Task: estimate the transition-state theory on rev-vdW-DF2//r²SCAN+rVV10 result for the reaction H* + H* → H2(g) (recombinative desorption) at neighbouring atoms of two dimers in one row (Si-H and Si-H) on biaxially strained H-covered Si(001)-(2×1), ε = +1.5% (2.44 nm² cell) (remark: r2SCAN+rVV10 missed its lab check on barriers).
Answer: log10 of the rate constant of crossing the barrier in s⁻¹ (400 °C) -1.3, log10 of the rate constant of crossing the barrier in s⁻¹ (600 °C) 2.2, log10 of the rate constant of crossing the barrier in s⁻¹ (800 °C) 4.4 and log10 of the rate constant of crossing the barrier in s⁻¹ (1000 °C) 6.0

Q: What does transition-state theory on HSE06-D3(BJ)//r²SCAN+rVV10 with a ωB97M-V cluster correction give for the reaction O-MoCl4* + MeOH → O-MoCl3(OMe)* + HCl (co-reactant's ligand exchange; following O-H* + MoCl5 → O-MoCl4* + HCl; the grafted Mo is bonded to one O of the surface) on hydroxylated (101) surface of α-cristobalite SiO2, 4.9 OH nm⁻², all single silanols (1.63 nm² cell) (remark: r2SCAN+rVV10 missed its lab check on barriers; the products lie above the transition state; the saddle may be that of another motion)?
A: The log10 of the rate constant of crossing the barrier in s⁻¹ (from the adsorbed state, 400 °C) is 6.8.

Task: estimate the transition-state theory on HSE06-D3(BJ)//r²SCAN+rVV10 result for the reaction AsHC(CH3)3* → AsH2* + CH2C(CH3)2(g) (β-hydride elimination; the group's β H atom goes to the As atom that bore the alkyl) at the two atoms of one dimer (Ge-AsHC(CH3)3 and Ge-H) on germanium monolayer on silicon (001)-(2×1), hydrogen-passivated away from the reaction site (2.36 nm² cell) (remark: not checked against measurements; a lower path may exist; a structure isn't fully relaxed).
Answer: log10 of the rate constant of crossing the barrier in s⁻¹ (400 °C) -3.3, log10 of the rate constant of crossing the barrier in s⁻¹ (600 °C) 0.7, log10 of the rate constant of crossing the barrier in s⁻¹ (800 °C) 3.3 and log10 of the rate constant of crossing the barrier in s⁻¹ (1000 °C) 5.0